{"compound": "Ca,Mo co-doped antipolar orthorhombic Pbca ZrO2 with 3.12% Ca and 3.12% Mo on the cation sites", "system": "zero pressure, one Zr30CaMoO64 SQS", "method": "PBEsol", "remark": "not checked against measurements", "pseudocubic lattice parameter, shortest axis [Å]": 5.024, "median of the three pseudocubic lattice parameters [Å]": 5.077, "longest pseudocubic lattice parameter [Å]": 5.247}
{"compound": "P21/c monoclinic phase of HfO2 with Ce dopants occupying 6.25% of cation sites", "system": "+1% biaxial strain relative to the polar phase's (111) plane, lowest-energy orientation for this phase, one Hf30Ce2O64 SQS cell", "method": "r²SCAN", "remark": "not checked against measurements; the monoclinic phase is strongly distorted", "pseudocubic lattice parameter, shortest axis [Å]": 5.088, "median of the three pseudocubic lattice parameters [Å]": 5.212, "longest pseudocubic lattice parameter [Å]": 5.461}
{"compound": "Dy-doped m-Hf0.5Zr0.5O2 (P21/c), 12.5 cat% Dy, with 3.12% compensating O vacancies", "system": "zero pressure, one Hf14Zr14Dy4O62 SQS", "method": "r2SCAN+rVV10", "remark": "not checked against measurements", "pseudocubic lattice parameter, shortest axis [Å]": 5.159, "median of the three pseudocubic lattice parameters [Å]": 5.223, "longest pseudocubic lattice parameter [Å]": 5.311}
{"compound": "Ca-substituted Pbca ZrO2 (antipolar orthorhombic), Ca/(all cations) = 3.12%, compensating O vacancy site fraction = 1.56%", "system": "-1% biaxial strain relative to the polar phase's (111) plane, lowest-energy orientation for this phase, one Zr31CaO63 SQS cell", "method": "r²SCAN", "remark": "not checked against measurements", "pseudocubic lattice parameter, shortest axis [Å]": 5.041, "median of the three pseudocubic lattice parameters [Å]": 5.102, "longest pseudocubic lattice parameter [Å]": 5.262}
{"compound": "O-deficient monoclinic HfO2 (P21/c) with 3.12% of O sites vacant and uncompensated", "system": "coherent with the polar phase's (111) plane at -2% biaxial strain, in its own energetically preferred orientation, Hf32O62 simulation cell", "method": "PBEsol", "remark": "not checked against measurements; the monoclinic phase is strongly distorted", "pseudocubic lattice parameter, shortest axis [Å]": 5.020, "median of the three pseudocubic lattice parameters [Å]": 5.138, "longest pseudocubic lattice parameter [Å]": 5.321}
{"compound": "tetragonal P42/nmc phase of Hf0.5Zr0.5O2 with 3.12% of the O sublattice left vacant without charge compensation", "system": "+2% biaxial strain relative to the polar phase's (111) plane, lowest-energy orientation for this phase, one Hf16Zr16O62 SQS cell", "method": "PBEsol", "remark": "not checked against measurements; the tetragonal cell is distorted, and is tetragonal only on average; the atoms moved further after the cell was relaxed, which leaves some stress", "pseudocubic lattice parameter, shortest axis [Å]": 5.078, "median of the three pseudocubic lattice parameters [Å]": 5.089, "longest pseudocubic lattice parameter [Å]": 5.203}
{"compound": "Bi-doped m-Hf0.5Zr0.5O2 (P21/c), 12.5 cat% Bi, with 3.12% compensating O vacancies", "system": "zero pressure, one Hf14Zr14Bi4O62 SQS", "method": "HSE06", "remark": "not checked against measurements", "pseudocubic lattice parameter, shortest axis [Å]": 5.189, "median of the three pseudocubic lattice parameters [Å]": 5.226, "longest pseudocubic lattice parameter [Å]": 5.412}
{"compound": "polar orthorhombic (Pca21) HfO2 with Mg on 3.12% of the cation sites and compensating vacancies on 1.56% of the O sites", "system": "0% biaxial strain relative to the polar phase's (111) plane, lowest-energy orientation for this phase, one Hf31MgO63 SQS cell", "method": "LDA", "remark": "not checked against measurements", "pseudocubic lattice parameter, shortest axis [Å]": 4.982, "median of the three pseudocubic lattice parameters [Å]": 5.006, "longest pseudocubic lattice parameter [Å]": 5.176}
{"compound": "Hf0.5Zr0.5O2 in the tetragonal P42/nmc structure with Ba replacing 3.12% of the cations, charge-balanced by vacancies on 1.56% of the O sites", "system": "-1% biaxial strain relative to the polar phase's (111) plane, lowest-energy orientation for this phase, one Zr16Hf15BaO63 SQS cell", "method": "LDA", "remark": "not checked against measurements; the tetragonal cell is distorted, and is tetragonal only on average", "pseudocubic lattice parameter, shortest axis [Å]": 5.052, "median of the three pseudocubic lattice parameters [Å]": 5.065, "longest pseudocubic lattice parameter [Å]": 5.093}
{"compound": "antipolar orthorhombic (Pbca) Hf0.5Zr0.5O2 with Sn on 6.25% of the cation sites and uncompensated vacancies on 3.12% of the O sites", "system": "stress-free, one quasi-random Hf15Zr15Sn2O62 cell", "method": "PBEsol", "remark": "not checked against measurements", "pseudocubic lattice parameter, shortest axis [Å]": 4.989, "median of the three pseudocubic lattice parameters [Å]": 5.085, "longest pseudocubic lattice parameter [Å]": 5.243}
{"compound": "t-phase ZrO2 (P42/nmc) doped with 3.12% Sc (cation-site basis) and 1.56% Cl (anion-site basis)", "system": "zero pressure, one Zr31ScO63Cl SQS", "method": "LDA", "remark": "not checked against measurements", "pseudocubic lattice parameter, shortest axis [Å]": 5.053, "median of the three pseudocubic lattice parameters [Å]": 5.053, "longest pseudocubic lattice parameter [Å]": 5.153}
{"compound": "antipolar orthorhombic (Pbca) ZrO2 with B on 6.25% of the cation sites and compensating vacancies on 1.56% of the O sites", "system": "stress-free, one quasi-random Zr30B2O63 cell", "method": "r2SCAN+rVV10", "remark": "not checked against measurements", "pseudocubic lattice parameter, shortest axis [Å]": 5.063, "median of the three pseudocubic lattice parameters [Å]": 5.068, "longest pseudocubic lattice parameter [Å]": 5.242}
{"compound": "t-phase Hf0.5Zr0.5O2 (space group P42/nmc) with 12.5 cation% Ce", "system": "0% biaxial strain relative to the polar phase's (111) plane, lowest-energy orientation for this phase, one Hf14Zr14Ce4O64 SQS cell", "method": "PBEsol", "remark": "not checked against measurements; the tetragonal cell is distorted, and is tetragonal only on average", "pseudocubic lattice parameter, shortest axis [Å]": 5.111, "median of the three pseudocubic lattice parameters [Å]": 5.123, "longest pseudocubic lattice parameter [Å]": 5.204}
{"compound": "antipolar Pbca phase of HfO2 with 6.25% of the cations replaced by Al, another 6.25% by Y and 3.12% of the O atoms removed for charge compensation", "system": "zero pressure, one Hf28Al2Y2O62 SQS", "method": "r²SCAN", "remark": "not checked against measurements", "pseudocubic lattice parameter, shortest axis [Å]": 5.026, "median of the three pseudocubic lattice parameters [Å]": 5.064, "longest pseudocubic lattice parameter [Å]": 5.212}
{"compound": "monoclinic (P21/c) ZrO2 where Ta occupies 3.12% of the cation sites and N occupies 1.56% of the anion sites", "system": "zero pressure, one Zr31TaO63N SQS", "method": "LDA", "remark": "not checked against measurements", "pseudocubic lattice parameter, shortest axis [Å]": 5.083, "median of the three pseudocubic lattice parameters [Å]": 5.173, "longest pseudocubic lattice parameter [Å]": 5.243}
{"compound": "ZrO2 in the tetragonal P42/nmc structure with Ga replacing 6.25% of the cations, charge-balanced by vacancies on 1.56% of the O sites", "system": "-2% biaxial strain relative to the polar phase's (001) plane, lowest-energy orientation for this phase, one Zr30Ga2O63 SQS cell", "method": "LDA", "remark": "not checked against measurements", "pseudocubic lattice parameter, shortest axis [Å]": 4.907, "median of the three pseudocubic lattice parameters [Å]": 5.061, "longest pseudocubic lattice parameter [Å]": 5.093}
{"compound": "Gd-doped m-HfO2 (P21/c), 6.25 cat% Gd, with 1.56% compensating O vacancies", "system": "zero pressure, one Hf30Gd2O63 SQS", "method": "r²SCAN", "remark": "not checked against measurements", "pseudocubic lattice parameter, shortest axis [Å]": 5.155, "median of the three pseudocubic lattice parameters [Å]": 5.194, "longest pseudocubic lattice parameter [Å]": 5.326}
{"compound": "Ga/V co-substituted ZrO2 (monoclinic, P21/c) with cation fractions of 6.25% and 6.25%, respectively", "system": "zero pressure, one Zr28Ga2V2O64 SQS", "method": "PBEsol", "remark": "not checked against measurements", "pseudocubic lattice parameter, shortest axis [Å]": 5.099, "median of the three pseudocubic lattice parameters [Å]": 5.149, "longest pseudocubic lattice parameter [Å]": 5.322}
{"compound": "Hf0.5Zr0.5O2 in the tetragonal P42/nmc structure with Zn replacing 3.12% of the cations, charge-balanced by vacancies on 1.56% of the O sites", "system": "-2% biaxial strain relative to the polar phase's (001) plane, lowest-energy orientation for this phase, one Zr16Hf15ZnO63 SQS cell", "method": "LDA", "remark": "not checked against measurements", "pseudocubic lattice parameter, shortest axis [Å]": 4.895, "median of the three pseudocubic lattice parameters [Å]": 5.086, "longest pseudocubic lattice parameter [Å]": 5.119}
{"compound": "P21/c phase of HfO2", "system": "in-plane lattice fixed to the polar phase's (001) plane at -1% biaxial strain, most stable orientation of this phase", "method": "LDA", "remark": "not checked against measurements", "pseudocubic lattice parameter, shortest axis [Å]": 4.928, "median of the three pseudocubic lattice parameters [Å]": 5.131, "longest pseudocubic lattice parameter [Å]": 5.248}
{"compound": "La-substituted Pbca Hf0.5Zr0.5O2 (antipolar orthorhombic), La/(all cations) = 6.25%, compensating O vacancy site fraction = 1.56%", "system": "-2% biaxial strain relative to the polar phase's (111) plane, lowest-energy orientation for this phase, one Hf15Zr15La2O63 SQS cell", "method": "PBEsol", "remark": "not checked against measurements", "pseudocubic lattice parameter, shortest axis [Å]": 4.999, "median of the three pseudocubic lattice parameters [Å]": 5.061, "longest pseudocubic lattice parameter [Å]": 5.226}
{"compound": "In-substituted Pbca HfO2 (antipolar orthorhombic), In/(all cations) = 6.25%, compensating O vacancy site fraction = 1.56%", "system": "zero pressure, one Hf30In2O63 SQS", "method": "r2SCAN+rVV10", "remark": "not checked against measurements", "pseudocubic lattice parameter, shortest axis [Å]": 5.007, "median of the three pseudocubic lattice parameters [Å]": 5.051, "longest pseudocubic lattice parameter [Å]": 5.226}
{"compound": "Sr-doped m-Hf0.5Zr0.5O2 (P21/c), 3.12 cat% Sr, with 1.56% compensating O vacancies", "system": "+3% biaxial strain relative to the polar phase's (111) plane, lowest-energy orientation for this phase, one Zr16Hf15SrO63 SQS cell", "method": "r2SCAN+rVV10", "remark": "not checked against measurements", "pseudocubic lattice parameter, shortest axis [Å]": 4.991, "median of the three pseudocubic lattice parameters [Å]": 5.161, "longest pseudocubic lattice parameter [Å]": 5.350}
{"compound": "monoclinic (P21/c) Hf0.5Zr0.5O2 with Sc on 6.25% of the cation sites and compensating vacancies on 1.56% of the O sites", "system": "clamped to the polar phase's (001) plane at -3% biaxial strain, in its own lowest orientation, one quasi-random Hf15Zr15Sc2O63 cell", "method": "PBEsol", "remark": "not checked against measurements", "pseudocubic lattice parameter, shortest axis [Å]": 4.883, "median of the three pseudocubic lattice parameters [Å]": 5.076, "longest pseudocubic lattice parameter [Å]": 5.405}